We ran r²SCAN+rVV10//rev-vdW-DF2 on the reaction Ir(CF3C(O)CC(CF3)O)(CO)2* → Ir(CO)2* + CF3C(O)CC(CF3)O* on Ir(100) (remark: this method puts whole depositions too far uphill) and found that its reaction energy with each species adsorbed separately is -0.61 eV.

When the reaction CCO* → C2* + O* on Rh(211) precovered with 3.7 CHC per nm² (1.07 nm² cell) is calculated with RPBE//rev-vdW-DF2 (remark: not checked against measurements), the reaction energy with each species adsorbed separately is 1.47 eV.